α-quartz SiO2(0001) with 9.7 F per nm², C atom (bonded to 3 H and O) of intact adsorbed MeOH, coverage 0.70 per nm²
functional: r²SCAN+rVV10
length of the C–H bond: 1.09 Å
length of the C–O bond: 1.44 Å
Δz above the uppermost heavy atom of the adsorbate-free surface: 1.6 Å

Mg-substituted wurtzite ZnS (25% cation-site substitution), stress-free, Zn36Mg12S48 SQS supercell, one configuration
functional: HSE06
remark: not checked against measurements
electromechanical coupling coefficient k_t²: 0.9 %

N2TaTi (I41/amd, tetragonal), Sb diffusion by exchange with a vacancy, ordered alloy, substitutional on the N site, paired with a N vacancy
functional: PBEsol on r²SCAN geometries
remark: the same calculation in r2SCAN missed its lab check; diffusion in real samples may be far faster
activation energy of diffusion with equilibrium vacancies, referenced to N2: 4.23 eV

reaction Pt(acac)2(g) + Si2H6(g) → Pt(s) + 2 SiH3OC(CH3)(CHC(CH3)(O))(g), acac: acetylacetonate
functional: optB88-vdW//rev-vdW-DF2
remark: this method missed its lab check, putting depositions too far uphill
ZPE-uncorrected reaction energy (electronic energies only): -2.04 eV
Gibbs free energy of reaction at 200 °C and 1 bar partial pressure of each gas: -2.10 eV
Gibbs free energy of reaction at 300 °C and 1 bar partial pressure of each gas: -2.12 eV
Gibbs free energy of reaction at 400 °C and 1 bar partial pressure of each gas: -2.14 eV

SiCl2* → SiCl* + Cl* on Si-terminated Mo3Si(110) with 14.8 Si/nm² preadsorbed, simulation cell of 1.35 nm² in the surface plane
functional: harmonic transition-state theory on r²SCAN+rVV10//rev-vdW-DF2
remark: the same calculation in rev-vdW-DF2 missed its lab check on clean surfaces' barriers; an adsorbed state may be short-lived; the layer has a lower arrangement that the search missed
log₁₀ of the forward rate constant kf (s⁻¹) at 200 °C: 7.4
log₁₀ of the forward rate constant kf (s⁻¹) at 300 °C: 8.2
log₁₀ of the forward rate constant kf (s⁻¹) at 400 °C: 8.9

bixbyite indium oxide, Ti_In-N_O complex, net charge +3, electron spin 1/2, host In site with 6 bonds to O averaging 2.19 Å, symmetry close to C1
functional: r²SCAN on HSE06 geometries
total spin-up minus spin-down population of the In atoms: 0.03 electrons
total spin-up minus spin-down population of the N atoms: 0.63 electrons
total spin-up minus spin-down population of the O atoms: 0.36 electrons
total spin-up minus spin-down population of the Ti atoms: -0.02 electrons

initially bare tetragonal SrTiO3(001), SrO-ended, after adsorbing 2.5 HBr per nm², 1.21 nm² cell
functional: HSE06//r²SCAN+rVV10
modification-induced vacuum level shift, measured against the potential deep inside the slab: 3.19 eV

a-InGaO (In:Ga = 1:5), O atom (bonded to 3 Ga; to 4 Ga without the defect; 3.79 Å from the defect) at an O vacancy holding one H (charge +1; as H on metal; the missing O was bonded to 3 Ga; nearest metals Ga at 1.8 Å, Ga at 2.0 Å, Ga at 2.1 Å, Ga at 3.1 Å and Ga at 3.6 Å)
functional: LAK on r²SCAN geometries
remark: such values missed their lab check; a learned potential made the glass
C_Q(¹⁷O): 4.90 MHz

W replacing Si at the coincidence heterointerface of the tetragonal polymorph of MoSi2, (110) face, and the Ti-terminated (111) face of TiN, area per solute 0.71 nm², supercell with 4:9 surface cells, rotation angle 0.1°, in-plane strains in TiN of 0.9% and 0.6%
functional: r2SCAN
remark: not checked against measurements; an idealized interface, with no sites tried inside the TiN; the conductor would break within itself first
free surface segregation energy, bulk MoSi2 substitutional site → MoSi2 fracture surface (negative when surface-bound): -2.71 eV

wurtzite aluminum nitride (P63mc, hexagonal), O_N-Ca_Al complex, charge +1, spin 1/2, about C1 symmetry, nucleus: N with 3 Al at 1.90 to 1.94 Å and 1 Ca at 2.22 Å, with the most spin
functional: HSE06
¹⁴N A-tensor eigenvalue of smallest magnitude: -12.4 MHz
¹⁴N principal hyperfine coupling constant (middle by magnitude): -12.5 MHz
largest-magnitude principal value of the ¹⁴N hyperfine tensor: 94.8 MHz
core-polarization contribution to the ¹⁴N isotropic hyperfine coupling constant: -35.5 MHz

HZO (HfZrO4) (Pc, monoclinic), N_O-Mg_Hf complex, polar orthorhombic phase, Hf and Zr in alternate (001) planes, charge +2, at a 3-fold site of O, C1 symmetry, local vibrational mode: the 2nd highest of 2, an asymmetric O-N-O stretch
functional: r2SCAN
fraction of the mode's kinetic energy localized on the defect's N atom: 0.59
fraction of the mode's kinetic energy on one O atom 1.37 Å from the defect N atom: 0.21
fraction of the mode's kinetic energy on one O atom 1.35 Å from the defect N atom: 0.14

P42/nmc tetragonal HfO2 containing 6.25% strontium and 12.5% niobium on the metal sites, stress-free, Hf26Nb4Sr2O64 SQS supercell, one configuration
functional: r²SCAN+rVV10
remark: the tetragonal cell is distorted, and is tetragonal only on average
cell volume normalised by the number of cation sites: 34.12 Å3

beta-gallium oxide (C2/m, monoclinic), Na_Ga center, Ga site, CN = 6 (O), d_avg = 2.00 Å, M = 1 μB (q = -1), 0 μB (q = -2)
functional: HISS + one-dimensional multiphonon theory with HSE06 coupling
remark: the host also self-traps holes; from an extrapolated curve; near or past the s-wave limit, so it only shows fast capture; such values missed their lab check badly, and real capture can be far faster
σp (direct multiphonon, 300 K, q = -2): 3.8e-14 cm²

RuO4 on a Si(100)-(2×1) slab whose dimer atoms each carry one F, coverage 0.85 per nm², reacted: split into RuO2 (on Si) and 2 × O (on Si), 2 Ru-O bonds opened
functional: ωB97M-V//r²SCAN+rVV10
remark: not checked against measurements; other products may be lower
reactive adsorption energy from the gas (negative if exothermic): -9.05 eV

gaseous AlBrI2, name: bromodiiodoaluminium
functional: binary-encounter-Bethe (BEB) theory on Hartree-Fock orbitals with an ωB97M-V threshold
remark: this method missed its lab check
peak value of the total electron ionisation cross-section Q_ion: 16.5 Å²

product complex of the gas-phase reaction Si(CH3)2(N(CH3)2)2 + Si(OH)3(Si(OH)3) → Si(CH3)2(N(CH3)2)(Si(OH)3) + Si(OH)3(N(CH3)2), singlet; second reactant: a molecular model of an oxygen vacancy, which is an Si-Si bond; surface modeled: silica
functional: r²SCAN-D4//ωB97X-D3(BJ)
remark: not checked against measurements
relative enthalpy at 298 K (vs. separated reactants): -95.5 kJ mol⁻¹

a-InZnO (In:Zn = 1:1), O atom (bonded to 2 In and 2 Zn; 3.50 Å from the defect) at interstitial H (charge -1; as a hydroxyl; nearest metals Zn at 2.5 Å, Zn at 2.7 Å, In at 2.8 Å, In at 2.8 Å and In at 3.0 Å)
functional: r2SCAN
remark: such values missed their lab check; a learned potential made the glass; it may ionize in a larger cell; metals trap two of the electrons, and in HSE06 such forms are almost never as stable as charge +1
C_Q(¹⁷O): 4.04 MHz
quadrupolar asymmetry parameter ηQ: 0.15

oxygen vacancy (V_O) close to the interface between amorphous HfO2 and amorphous SiO2, 0.6 Å into the amorphous HfO2 from interface 2, total charge +2, reaction: H in the O vacancy + H on a nearby anion → the vacancy + H2
functional: r²SCAN + transition-state theory with a kT/h prefactor
remark: one path at one site in one model; may include a change elsewhere in the stack; an end point may not be fully relaxed; the reactants have a lower arrangement; not checked against measurements
log10(kf/s⁻¹) with zero-point energy correction at 125 °C: -0.5
log10(kf/s⁻¹) with zero-point energy correction at 400 °C: 5.2

reaction NiCp(NO)* → Ni(cyclo[CCHCHCHCH])(NO)* + H* on Si-terminated NiSi2(111) precovered with 15.6 Ni per nm², simulation cell of 1.15 nm² in the surface plane
functional: r²SCAN+rVV10//rev-vdW-DF2
remark: the same calculation in rev-vdW-DF2 missed its lab check on clean surfaces' barriers
activation energy (Ea) relative to the adsorbed reactant state: 0.69 eV
transition-state energy relative to the gas-phase reactant: -2.33 eV

polar orthorhombic (Pca21) Hf0.5Zr0.5O2 with Ge on 6.25% of the cation sites and Ce on 6.25% of the cation sites, stress-free, one quasi-random Hf14Zr14Ge2Ce2O64 cell, lowest unconstrained path found for polarization reversal in 32 formula units
functional: PBEsol
remark: not checked against measurements; the path passes a structure below both polar states; its saddle is one of uniform reversal
ferroelectric switching barrier: 7.4 meV per formula unit

In-Ga-Zn oxide (amorphous, 1:1:2 metal atomic ratio), Zn atom (bonded to 4 O; 2.56 Å from the defect) at interstitial H (charge -1; as a hydroxyl; nearest metals Zn at 2.5 Å, Zn at 2.6 Å, Zn at 2.6 Å, Zn at 2.6 Å and In at 2.7 Å)
functional: r2SCAN
remark: not checked against measurements; a learned potential made the glass; it may ionize in a larger cell; metals trap two of the electrons, and in HSE06 such forms are almost never as stable as charge +1; includes a lasting rearrangement of the glass; without the cell's charged background, about 0.2 eV higher per unit of positive charge; with the core hole its sign may differ
initial-state chemical shift of the Zn 1s binding energy from its mean in the defect-free film: 0.16 eV
Zn 1s binding energy shift in the initial-state approximation, relative to the same atom without the defect: 0.16 eV

In-Ga-Zn oxide (amorphous, 1:4:1 metal atomic ratio), Ga atom (bonded to 4 O; 3.35 Å from the defect) at an O vacancy (charge 0; the missing O was bonded to 1 In and 2 Ga; nearest metals Ga at 1.3 Å, In at 1.9 Å, Ga at 2.0 Å, Zn at 3.3 Å and Ga at 3.4 Å)
functional: HSE06 on r²SCAN geometries
remark: such values missed their lab check; a learned potential made the glass
⁷¹Ga C_Q: 21.4 MHz

4H-silicon carbide, Ag_i center, 4H polytype, charge 0, spin 1/2, about Cs symmetry, nucleus: Si with 3 C at 1.79 to 1.96 Å, 1 Ag at 2.15 Å and 3 Si at 2.44 to 2.55 Å, with the most spin
functional: HSE06
remark: this charge is never the stable one; the isotropic part lacks core polarization
²⁹Si HFC Axx (principal value of smallest magnitude): -351 MHz
middle principal silicon-29 HFC value by magnitude: -351 MHz
largest-magnitude principal component of A(²⁹Si): -489 MHz

reaction Ir(MeCp)(cod)* → Ir(cyclo[CCH2CH2CHCHCH2CH2CH])(MeCp)* + H* on Ir(111) precovered with 7.4 O per nm², 1.61 nm² cell, cod: 1,5-cyclooctadiene
functional: harmonic transition-state theory on r²SCAN+rVV10//rev-vdW-DF2
remark: the same calculation in rev-vdW-DF2 missed its lab check on clean surfaces' barriers; any barrier to entering the layer is left out; may be too fast, as any rise to the separated fragments isn't counted
log₁₀ of the reaction probability per gas-surface collision at 300 °C, without blocking by the layer: -0.6

amorphous ZrO2 on amorphous Al2O3, Zr atom (bonded to 6 O at 2.03 to 2.31 Å; 2.5 Å from the defect's centre; 4.1 Å into the amorphous ZrO2 from the interface) at an O vacancy (charge +1; spin moment 1 μB; 5.6 Å into the amorphous ZrO2 from the interface) in a stack
functional: PBEsol ΔSCF on HSE06 geometries
remark: atoms' shifts narrowly missed their lab check; one small model of the interface; includes a wider rearrangement of the stack
contribution of initial-state effects to the zirconium 3d XPS shift compared with the same atom without the defect: -0.26 eV
final-state contribution to the Zr 3d core-level shift relative to the same atom without the defect: -0.63 eV

α-alumina (R-3c, rhombohedral), O_i-La_Al complex, charge +1, spin 1/2, about C1 symmetry, nucleus: O with 1 O at 1.32 Å, 2 Al at 1.89 to 2.09 Å and 1 La at 2.61 Å, 1.32 Å from the atom with the most spin
functional: HSE06
smallest-magnitude principal value of the ¹⁷O hyperfine tensor: 29.4 MHz
principal component of A(¹⁷O) with the second-largest magnitude: 32.2 MHz
¹⁷O principal hyperfine coupling constant (largest in magnitude): -141 MHz
core-polarization contribution to the ¹⁷O isotropic hyperfine coupling constant: 45.6 MHz

antiparallel bilayer of WS2 sliding from AbA BaB to AbA CbC stacking, anion positions in capital letters, lowest atomic plane first
functional: rev-vdW-DF2
remark: not checked against measurements
max. interlayer shear stress (initial stacking AbA BaB): 605 MPa

interstitial H near the interface of amorphous Al2O3 on monolayer MoS2, 6.5 Å into the amorphous Al2O3 from interface 1, bonded to 1 O at charge +1, bonded to 2 Al at charge -1, Fermi level at the VBM of monolayer MoS2, against H2 molecules
functional: r²SCAN+rVV10
remark: one site in one model; not checked against measurements
E_f (q = +1): -1.50 eV

reaction chd* → cyclo[CH2CHCHCHCHCH]* + H* on Ru(0001) precovered with 3.1 Me-amd per nm², 1.59 nm² cell, Me-amd: N,N'-dimethylacetamidinate, chd: 1,3-cyclohexadiene
functional: optB88-vdW//rev-vdW-DF2
remark: the same calculation in rev-vdW-DF2 missed its lab check on clean surfaces' barriers
activation energy (Ea) relative to the adsorbed reactant state: 1.01 eV

aqueous cleavage of the Si-N bond of the silicon oxynitride cluster model Si(OSiH3)2(NH2)-NHSiH3 by HF with HCl, 3 additional explicit water molecules, 1 M preassociated etchant, alternative associative pathway, not the lowest path found
functional: LC-ωPBE-D3(BJ)/SMD//B3LYP-D4
remark: this method missed its lab check; ωB97M-V's Si-N barriers are far below those from measured etch rates
effective activation Gibbs energy at 25 °C (maximum rise above the lowest preceding minimum, reactants included): 55.2 kJ mol⁻¹

α-calcium fluoride, V_F-O_F complex, charge -1, C2v symmetry, local vibrational mode: the 3rd highest of 3
functional: r2SCAN
remark: may lie within the host's longitudinal optical band
harmonic wavenumber: 458 1/cm
harmonic frequency ω with the defect oxygen atom labeled as ¹⁸O instead of ¹⁶O: 446 1/cm

layer of (100)-oriented o-HfO2 with an amorphous Al2O3 underlayer, O atom (bonded to 2 Al at 1.67 to 1.68 Å with an angle of 159°; 2.4 Å into the amorphous Al2O3 from the interface) in a stack
functional: r²SCAN ΔSCF on HSE06 geometries
remark: atoms' shifts narrowly missed their lab check; one small model of the interface
O 1s BE shift (reference: mean peak position inside the amorphous Al2O3 film): -1.16 eV